DFT results

* B3 MgSe: r2SCAN+D3(BJ) heat of formation -1.5 eV atom⁻¹; vs experiment: MgSe (NaCl type (B1), Fm-3m): formation enthalpy -272 kJ/mol (298 K)